IrRhZnAl (space group P-43m); DFT-r2SCAN; density of states within about 0.4 eV of the Fermi energy 0.274 states/eV per atom; Voigt–Reuss–Hill shear modulus 117.0 GPa; VRH Young's modulus 299.0 GPa; C11 357.5 GPa; C12 157.4 GPa; C44 129.9 GPa
(0 1 0)-oriented Al3ZnSr2 surface (space group Cm), 7.0 Å thick layer; DFT-r2SCAN; mean nearest-neighbour distance 2.882 Å; geometric slab thickness excluding atomic radii 5.535 Å; smallest interatomic separation 2.585 Å